Computed values

With LAK on r2SCAN geometries, we obtain for a Ga atom (bonded to 4 O; 2.94 Å from the defect) at interstitial H (charge -1; as H on metal; nearest metals Zn at 1.6 Å, In at 2.0 Å, Ga at 2.9 Å, Ga at 3.1 Å and In at 3.3 Å) in low-density non-crystalline InGaZnO₄ (mass density 5.24 g/cm³) (remark: such values missed their lab check; a learned potential made the glass; usually not the lowest form at this charge) a quadrupole coupling C_Q of ⁷¹Ga of -25.1 MHz.